DFT results

Q: What does DFT (r2SCAN) give for Pd5SbSe (#123)?
A: The interband ε2 at 3 eV is 10 and the interband ε2 at 5 eV is 6.0.

Q: What does DFT (r2SCAN) give for Co4Fe3Zn (#123)?
A: The interband ε2 at 3 eV is 20 and the interband ε2 at 5 eV is 4.8.

Task: estimate the DFT (r2SCAN) result for AlB4Ti3 (#47).
Answer: interband ε2 at 3 eV 18 and interband ε2 at 5 eV 8.9

Task: estimate the r²SCAN+rVV10 result for CaIn4SnS8 (R3m).
Answer: interband ε2 at 3 eV 4.0 and interband ε2 at 5 eV 8.3

Task: estimate the DFT (r2SCAN) result for GeIr3Zr2 (#166).
Answer: interband ε2 at 0.5 eV 56, interband ε2 at 0.75 eV 46, interband ε2 at 1 eV 41, interband ε2 at 1.25 eV 34, interband ε2 at 1.5 eV 29 and interband ε2 at 2 eV 21

Q: What does DFT (r2SCAN) give for Ti5Sn3Se (P63/mcm)?
A: The interband ε2 at 3 eV is 14 and the interband ε2 at 5 eV is 11.

Q: What does DFT (r2SCAN) give for BaCaMg2Ni (#123)?
A: The interband ε2 at 3 eV is 8.4 and the interband ε2 at 5 eV is 3.5.

Task: estimate the DFT (r2SCAN) result for Hf2Rh3Sn (#164).
Answer: interband ε2 at 0.5 eV 59, interband ε2 at 0.75 eV 38, interband ε2 at 1 eV 16, interband ε2 at 1.25 eV 15, interband ε2 at 1.5 eV 14 and interband ε2 at 2 eV 14

Task: estimate the DFT (r2SCAN) result for Cu6SiZn2 (#12).
Answer: interband ε2 at 0.5 eV 87, interband ε2 at 0.75 eV 40, interband ε2 at 1 eV 30, interband ε2 at 1.25 eV 17, interband ε2 at 1.5 eV 10 and interband ε2 at 2 eV 9.8

Q: What does DFT (r2SCAN) give for Ag5Ga2Mg4 (#10)?
A: The interband ε2 at 0.5 eV is 165, the interband ε2 at 0.75 eV is 97, the interband ε2 at 1 eV is 49, the interband ε2 at 1.25 eV is 34, the interband ε2 at 1.5 eV is 25 and the interband ε2 at 2 eV is 24.

Q: What does DFT (r2SCAN) give for BaCu2 (#191)?
A: The interband ε2 at 0.5 eV is 27, the interband ε2 at 0.75 eV is 28, the interband ε2 at 1 eV is 23, the interband ε2 at 1.25 eV is 21, the interband ε2 at 1.5 eV is 19 and the interband ε2 at 2 eV is 12.

Task: estimate the DFT (r2SCAN) result for HfPdPtSc (#216).
Answer: interband ε2 at 3 eV 3.2 and interband ε2 at 5 eV 16

Task: estimate the DFT (r2SCAN) result for Ca2Pt2Sn3 (#12).
Answer: interband ε2 at 3 eV 9.2 and interband ε2 at 5 eV 7.5

Q: What does DFT (r2SCAN) give for AlS8Ta4 (#216)?
A: The interband ε2 at 3 eV is 8.4 and the interband ε2 at 5 eV is 6.7.

Q: What does DFT (r2SCAN) give for CaH4Th (#123)?
A: The interband ε2 at 3 eV is 1.7 and the interband ε2 at 5 eV is 3.3.

Task: estimate the DFT (r2SCAN) result for Ti2TaPd8 (C2/m).
Answer: interband ε2 at 0.5 eV 53, interband ε2 at 0.75 eV 48, interband ε2 at 1 eV 34, interband ε2 at 1.25 eV 28, interband ε2 at 1.5 eV 26 and interband ε2 at 2 eV 28